Computed values

decomposition step of surface-bound cyclic CH(CH$_3$)CH$_2$CH$_2$CH$_2$CH$_2$ to cyclic C(CH$_3$)CH$_2$CH$_2$CH$_2$CH$_2$ plus adsorbed H on Ir(100) / optB88-vdW//rev-vdW-DF2 (remark: the same calculation in rev-vdW-DF2 missed its lab check) / transition-state energy relative to the adsorbed reactant 0.68 eV / E$_{TS}$ − E(gas-phase reactant) -0.23 eV
amorphous In-Ga oxide (In:Ga = 1:1), In atom (neighbours O at 2.16, 2.20, 2.21, 2.21, 2.24 and 2.34 Å; nearest metal Ga at 3.05 Å; 6.21 Å from the defect) at an O vacancy holding one H (charge 0; as H on metal; the missing O was bonded to 1 In and 2 Ga; nearest metals In at 2.1 Å, Ga at 2.1 Å, Ga at 2.2 Å, Ga at 3.1 Å and In at 3.4 Å) / LAK on r2SCAN geometries (remark: a learned potential made the glass; this form is never the stable one in HSE06) / s-orbital spin population in the atom's PAW sphere 0.004 electrons / atomic p spin population (PAW sphere) 0.002 electrons / d-projected spin population within the atomic PAW sphere 0.001 electrons
(-111) face of bare monoclinic ZrO$_2$, ordered monolayer of the carboxylic acid C12H24O2 (R-COOH → RCOO* + H*, R = undecyl, H* on a surface anion), grafting density 4.51 molecules/nm², 2 per simulation cell / r2SCAN+rVV10 on rev-vdW-DF2 geometries (remark: this kind of calculation missed its lab check; such changes were mostly too negative) / ΔWF upon coating (vacuum-level offset, band bending not included) -1.23 eV
HfO2 (Pca21), Sr on Hf's site next to Sr on Hf's site, charge -1, spin 1/2, about C1 symmetry / r2SCAN on HSE06 geometries (remark: the electron may be partly the host's own) / integrated spin density summed over all Hf sites -0.02 electrons / integrated spin density summed over all O sites 0.99 electrons / integrated spin density summed over all Sr sites 0.02 electrons
the reaction HCOOH* → HCO* + OH* on Ru(10-15) precovered with 2.2 tmm per nm², 1.35 nm² cell, tmm: trimethylenemethane / rev-vdW-DF2 (remark: the layer has a lower arrangement that the search missed; counts from the reactant's rearranged layer; the search may have missed a lower arrangement of the layer) / length of the breaking C-O bond in the transition state 2.12 Å / imaginary frequency of the transition state (magnitude, rigid slab) 161 cm-1 / q$_{Bader}$(ads) at the TS -0.78 e / zero-point energy correction to the forward activation energy -0.08 eV
amorphous In-Zn oxide (In:Zn = 1:3), In atom (bonded to 5 O; 3.39 Å from the defect) at interstitial H (charge -1; as a hydroxyl; nearest metals In at 2.4 Å, In at 2.5 Å, Zn at 2.6 Å, Zn at 2.8 Å and In at 3.0 Å) / r²SCAN (remark: such values missed their lab check, which had only other elements; a learned potential made the glass; it may ionize in a larger cell; metals trap two of the electrons, and in HSE06 such forms are almost never as stable as charge +1) / quadrupole coupling constant C_Q of ¹¹⁵In 177 MHz / asymmetry η$_Q$ of the quadrupole coupling tensor 0.10
interstitial Si near the interface of Si4O5N2 on Si(001), 0.3 Å past interface 1 into the amorphous Si$_4$O$_5$N$_2$, for q = +2 bound to 1 N + 3 Si, for q = -2 bound to 1 O + 2 Si / r²SCAN (remark: one site in one model; one charge is only metastable; includes a wider rearrangement of the stack; a charge may be bound only by the small cell; the same calculation in HSE06 missed its lab check) / 0/-1 CTL with respect to the VBM of Si 2.26 eV
interstitial O$_2$ molecule in 2:1:3 amorphous In-Ga-Zn oxide (ratio In:Ga:Zn), at a site beside a void where it rests at charge 0 as a triplet O$_2$ molecule, O–Zn bonds of 2.28 Å and 2.19 Å, Fermi level at the conduction band minimum, against O$_2$ gas / HISS (remark: a learned potential made the glass; not checked against measurements, and a related check on crystals missed; without dispersion; one site in one model) / E$_f$ (q = -1) -0.07 eV / E$_f$ (q = -2) -1.01 eV
Ge$_4$S$_3$Se (P-1, no. 2), S-site Br (Br$_{\mathrm{S}}$), ordered alloy phase, 2i site with 3 Ge in the first coordination shell, ⟨d⟩ = 2.44 Å, atoms exchanged with pure-element reservoirs / rev-vdW-DF2 with HSE06 band edges (remark: not checked against measurements) / defect formation energy at mid-gap 0.50 eV / most stable charge state with the Fermi level at midgap 1 e
reaction Ni(dmap)2(g) → Ni(s) + Hdmap(g) + CH3N(CH3)CH2C(CH3)O(g), Hdmap: 1-dimethylamino-2-propanol, dmap: 1-dimethylamino-2-propoxide / rev-vdW-DF2 (remark: this method missed its lab check, putting depositions too far uphill) / ZPE-uncorrected reaction energy (electronic energies only) 0.12 eV / Gibbs free energy change at 200 °C for gaseous reactants and products each at 1 bar -1.15 eV / Gibbs free energy change at 300 °C for gaseous reactants and products each at 1 bar -1.39 eV / Gibbs free energy change at 400 °C for gaseous reactants and products each at 1 bar -1.63 eV
O vacancy in amorphous In–Ge–O with a cation ratio In:Ge of 5:1 / HSE (remark: a learned potential made the glass; not checked against measurements) / σ over sites of the lowest single-hop barrier for vacancy migration, charge +2 0.32 eV
reaction SiH3Cl* → SiH2Cl* + H* on Si-terminated IrSi(011) (axes b < a < c) precovered with 2.5 CH2CHCH2 per nm², supercell area of 1.57 nm² / harmonic transition-state theory on r2SCAN+rVV10//rev-vdW-DF2 (remark: the same calculation in rev-vdW-DF2 missed its lab check on clean surfaces' barriers; the layer rearranges into a higher form than its reference, and a lower one may exist; DFT didn't follow the whole path) / log10 of the rate constant of the forward reaction in s⁻¹ at 200 °C 8.6 / log10 of the rate constant of the forward reaction in s⁻¹ at 300 °C 9.1 / log10 of the rate constant of the forward reaction in s⁻¹ at 400 °C 9.4 / log10 of the backward rate constant in site⁻¹ s⁻¹ at 300 °C and unit coverages -11.1 / log10(reaction probability per collision from the gas) at 300 °C, site blocking by the layer ignored -3.7
amorphous SiO$_2$ terminated by -OSi(CH₃)₃ at 2.1 nm⁻² and -OH at 2.1 nm⁻², etch step (*O)3Si(OH) + HF(g) + H2O(g) → (*O)2SiF(OH) + *OH + H2O(g) (HF breaking the Si-O back bond, with H2O as the proton's relay), reaction site: Si, initial bonds to O: 1.60, 1.61, 1.62 and 1.65 Å, bond broken: 1.61 Å, cell area: 1.45 nm² / HSE06-D3(BJ)//r2SCAN+rVV10 with a ωB97M-V cluster correction (remark: r2SCAN+rVV10 missed its lab check on barriers; a higher saddle may lie on the way; a lower path may exist; one patch of a glass that a learned potential made; one site of one small amorphous model) / activation energy from the adsorbed state 1.50 eV / transition-state energy relative to the separated reactants 0.43 eV
Ta (Im-3m), interstitial Br, most stable site, Br next to 6 Ta, Br taken from Br2 gas / RPBE on rescaled r2SCAN geometries (remark: not checked against measurements) / E$_{sol}$ (no ZPE) 4.25 eV / ZPE-corrected solution energy (ZPE from r2SCAN) 4.29 eV
amorphous MgAl$_2$O$_4$ network, one N2 molecule, at one cell's bottleneck, in a ring of 3 Al, 2 Mg and 5 O atoms, centred 1.63 Å from the nearest atom of the undisturbed glass, closest contact N to O 2.28 Å / PBE0-D3(BJ) on r2SCAN+rVV10 geometries (remark: not checked against measurements; a learned potential made the glass; bonds of the glass change; a lower path may be missing) / permeation activation energy E$_P$ (maximum along the most favorable pathway through the glass, measured from the free gas) 4.82 eV
AlN (aluminium nitride), Al-site B adjacent to Al-site Y (B$_{\mathrm{Al}}$–Y$_{\mathrm{Al}}$), charge -1, spin 1/2, about Cs symmetry, nucleus: N with 4 Al at 1.85 to 1.89 Å, 2.98 Å from the atom with the most spin / r2SCAN on HSE06 geometries (remark: in a test radical the isotropic part was over 25% off the all-electron value) / ¹⁴N isotropic hyperfine coupling constant 22.2 MHz / ¹⁴N anisotropic hyperfine constant b (A∥ = a + 2b) 1.99 MHz